Computed values

diamond cubic Si in Fd-3m, B on Si's site next to Se on Si's site, charge 0, spin 1/2, about Cs symmetry, nucleus: Si with 4 Si at 2.36 Å, 8.07 Å from the atom with the most spin, mean of 2 alike by DFT-HSE06 (remark: probably depends on the cell's size; the isotropic part lacks core polarization) → eigenvalue of A(²⁹Si) closest to zero -13.1 MHz, ²⁹Si principal hyperfine coupling constant (intermediate in magnitude) -13.1 MHz, ²⁹Si principal hyperfine coupling constant of largest magnitude -14.2 MHz